Calculated properties

r2SCAN+D3(BJ) run on RbZnI3 (C2/m, monoclinic) finished: calculated widest gap near the Fermi level = 3.602 eV, calculated gap between filled and empty levels = 3.602 eV
MS-PBEl run on BeZn4Se3Te2 (Imm2, orthorhombic) finished: mean electron mass = 0.13 electron masses
SevenNet-0 (machine-learned potential) run on inverse perovskite Sm3InN, P-for-N substitution (P(N)), 1-in-8 replacement finished: substitution energy = 1.82 eV
GGA-PBEsol run on Ca2MnPd9 (P4/mmm, tetragonal), neutral Pd-on-Ca antisite defect (Pd(Ca)), 24-atom simulation cell, with respect to the elemental phases finished: defect formation energy = 1.81 eV
vdW-DF-C09 run on Ta3WC3 (11-20) surface (R3m, rhombohedral), thickness t = 6.1 Å (remark: doubtful: it includes the strain energy of another functional's geometry) finished: surface energy = 3.85 J/m²
r²SCAN run on PtCu4Ag (C2/m, monoclinic) finished: energy of formation = -0.04 eV per atom
PET-MAD-S 1.6 (machine-learned potential) run on BaAg2Zn2 (I4/mmm, tetragonal) finished: volume = 23.0 Å³ per atom
BEEF-vdW run on Pd6Cu5Ge (Cmmm, orthorhombic) (remark: doubtful: it includes the strain energy of another functional's geometry) finished: energy of formation = -0.22 eV per atom
LDA run on Sc2Cu2Bi (P4/mbm, tetragonal), neutral N in an interstitial position (N(i)), 30-atom simulation cell, with respect to the elemental phases (remark: doubtful: it includes the strain energy of another functional's geometry) finished: defect formation energy = -2.63 eV
r2SCAN+SOC run on ordered TaAs0.4P0.6 (P-6m2, hexagonal), Sb-for-P substitution (Sb(P)) (site 2 of 2), 1-in-9 replacement (remark: doubtful: it includes the strain energy of another functional's geometry) finished: substitution energy = 2.86 eV
sX-LDA run on Zn4Te3Se (R-3m) finished: calculated band gap = 1.55 eV
r2SCAN+rVV10 run on Ca2PtPd3Al4 (P-4m2, tetragonal) finished: density of states within about 0.4 eV of the Fermi level = 0.450 states/eV per atom
rev-vdW-DF2 run on ordered WS0.5Te1.5 (Pm, monoclinic), sheet, 1-layer (remark: doubtful) finished: work function = 5.05 eV
LDA run on Ge2Si (10-10) surface (P-3m1, trigonal), hydrogen-terminated film, 13.7 Å thick finished: ionization potential = 4.60 eV
vdW-DF-C09 run on SrMnIrP2 (100) surface (I-4m2, tetragonal), thickness t = 7.9 Å finished: net moment = 0.44 μB per atom
r²SCAN run on Ta2V3Mo (R-3m, rhombohedral), neutral Ta-on-vanadium antisite defect (Ta(V)), 24-atom supercell finished: density of states within about 0.4 eV of the Fermi level = 0.641 states/eV per atom
HSE run on Zr2TaS6, sheet finished: work function = 5.22 eV
HSE03 run on thiodithiazyl dichloride (P21, monoclinic), sheet, 3-layer-thick film finished: calculated smallest direct gap = 2.350 eV
GGA-PBEsol run on FrNiBr3 (P63/mmc), neutral Br vacancy, 30-atom cell, from the pure elements finished: defect formation energy = 1.67 eV
r²SCAN run on YSc2InN4 (Imma, orthorhombic) finished: mean electron mass = 0.33 electron masses
HSE run on zincblende magnesium selenide, Mn-for-Mg substitution (Mn(Mg)), 1-in-27 replacement finished: lattice constant a = 5.953 Å, mean distance from the doped site to its 4 nearest neighbours = 2.570 Å, change in volume per atom = -0.050 %
LDA run on In2Ga2SnO8 (C2/m, monoclinic), neutral O vacancy (V(O)) (next to 3 Ga and 1 In), 39-atom simulation cell, with respect to the elemental phases (remark: doubtful: it includes the strain energy of another functional's geometry) finished: defect formation energy = 4.40 eV
r2SCAN0 run on Ba2CuF6 (Cmce, orthorhombic), neutral F vacancy (V(F)) (5-fold site), 36-atom supercell (remark: doubtful) finished: calculated widest gap near the Fermi level = 2.690 eV
LAK run on Ag2ClBr (Fmm2), (010) surface, 5.9 Å film (remark: doubtful: it includes the strain energy of another functional's geometry) finished: surface energy = 0.17 J/m²
vdW-DF3-opt1 run on CoCuIn3 (11-20) surface (P3m1, trigonal), thickness t = 6.6 Å (remark: doubtful: it includes the strain energy of another functional's geometry) finished: surface energy = 1.06 J/m²
HSE run on Sc6Pd5In (C2/m, monoclinic) finished: density of states within about 0.4 eV of the Fermi level = 0.514 states/eV per atom
SOGGA run on Y5Bi4S (110) surface (I4/m, tetragonal), thickness t = 20.4 Å (remark: doubtful: it includes the strain energy of another functional's geometry) finished: surface energy = 0.89 J/m²
HSE run on NiPt (C2/m, monoclinic), neutral Pt vacancy (V(Pt)) (next to 8 Ni and 4 Pt), 32-atom supercell (remark: doubtful: the run may have ended in a false, metastable or unconverged electronic or spin state) finished: density of states within about 0.4 eV of the Fermi level = 0.346 states/eV per atom, spin polarisation near the Fermi level = -23.18 %, net spin moment of the cell = 20.04 μB, largest spin moment on one atom = 1.380 μB
MACE-MPA-0 (machine-learned potential) run on Hf3TiPd2 (P4mm), (110) surface, 6.8 Å film finished: surface energy = 1.68 J/m²
HSE run on MgNiO3 (100) surface (Pnma, orthorhombic), thickness t = 10.2 Å (remark: doubtful: this k-mesh is coarse for a metal) finished: ionization potential = 7.47 eV
GGA-PBEsol run on Sn3Ge4Si5 (Pm, monoclinic), Pb-for-Si substitution (Pb(Si)) (site 3 of 5), 1-in-10 replacement finished: substitution energy = 0.76 eV
HSE06+D3(BJ) run on TiMo3S5Se3 (Cm), In substituting for Mo (site 3 of 3), 1 in 6 finished: density of states within about 0.4 eV of the Fermi level = 0.219 states/eV per atom